DFT results

harmonic transition-state theory on RPBE//rev-vdW-DF2 predicts that the reaction Ni(CH2CHCH2)(Cp)* → Ni(CH2CHCH2)* + (Cp)* on Al/Ni-terminated NiAl(110) precovered with 10.7 H per nm² (0.94 nm² cell) (remark: a lower path may have been missed; DFT didn't follow the whole path; may be too fast, as any rise to the separated fragments isn't counted; the reactant is unbound in this method, so this means little) has a log₁₀ of the forward rate constant kf (s⁻¹) at 200 °C of 0.8, a log₁₀ of the forward rate constant kf (s⁻¹) at 300 °C of 2.9 and a log₁₀ of the forward rate constant kf (s⁻¹) at 400 °C of 4.3. harmonic transition-state theory on r2SCAN+rVV10//rev-vdW-DF2 predicts that the reaction CH2NH* → CH2* + NH* on Al/Cu-terminated θ-CuAl2(101) (remark: the same calculation in rev-vdW-DF2 missed its lab check on barriers) has a log₁₀ of the forward rate constant kf (s⁻¹) at 200 °C of 0.6, a log₁₀ of the forward rate constant kf (s⁻¹) at 300 °C of 2.9, a log₁₀ of the forward rate constant kf (s⁻¹) at 400 °C of 4.5, a common logarithm of the rate constant of the back reaction in s⁻¹ per site, at 300 °C and unit coverages of -1.8 and a common logarithm of the reaction probability per molecule striking the surface from the gas at 300 °C of 0.0. harmonic transition-state theory on optB88-vdW//rev-vdW-DF2 predicts that the reaction Ru(Me-amd)2(CO)2* → Ru(Me-amd)(CO)2* + Me-amd* on Ru(0001) precovered with 3.8 NH per nm² (1.59 nm² cell, Me-amd: N,N'-dimethylacetamidinate) (remark: the same calculation in rev-vdW-DF2 missed its lab check on clean surfaces' barriers; the barrier may be far too high, as the path may not begin at the reactant's lowest pose; DFT didn't follow the whole path; may be too fast, as any rise to the separated fragments isn't counted) has a log₁₀ of the forward rate constant kf (s⁻¹) at 200 °C of 9.6, a log₁₀ of the forward rate constant kf (s⁻¹) at 300 °C of 10.4, a log₁₀ of the forward rate constant kf (s⁻¹) at 400 °C of 11.0 and a log10 of the probability of reaction per impinging gas molecule at 300 °C, provided the layer does not block it of 0.0. harmonic transition-state theory on RPBE//rev-vdW-DF2 gives the reaction Si2H6* → 2 SiH3* on Mo(110) precovered with 7.1 F per nm² (1.12 nm² cell) (remark: the layer rearranges into a higher form than its reference, and a lower one may exist; an adsorbate has partly split; an adsorbed state may be short-lived; it may split as it lands; no saddle, and the path may rise further) a log₁₀ of the forward rate constant kf (s⁻¹) at 200 °C of 8.1, a log₁₀ of the forward rate constant kf (s⁻¹) at 300 °C of 9.0 and a log₁₀ of the forward rate constant kf (s⁻¹) at 400 °C of 9.7.